Simulation summary

With HSE06 hybrid DFT, we obtain for a vacant Ga site adjacent to a substitutional In impurity at the Ga site (VGa–InGa) in gallium nitride (GaN) (charge -2, spin 1/2, about Cs symmetry, nucleus: Ga with 4 N at 1.93 to 1.96 Å, 3.02 Å from the atom with the most spin) an e²qQ/h for ⁶⁹Ga of -5.05 MHz, an asymmetry parameter η of 0.57, an integrated spin magnetization in the atom's Voronoi volume of -0.002 electrons, a spin-up minus spin-down s occupation in the atom's PAW sphere of -0.001 electrons, a site-projected net spin of p character (PAW sphere) of -0.002 electrons and a d-projected spin magnetization within the atom's PAW sphere of -0.001 electrons.